Simulation summary

| Formula | Symmetry | Functional | Remark | Formation energy from the elements [eV/atom] |
|---|---|---|---|---|
| Ga2BN2Sb | #156 | PET-OMAD-S (machine-learned potential) | doubtful: it includes the strain energy of another functional's geometry | -0.07 |
| Na2AuBi3ZrS8 | #12 | hybrid DFT (HSE06) | - | -0.76 |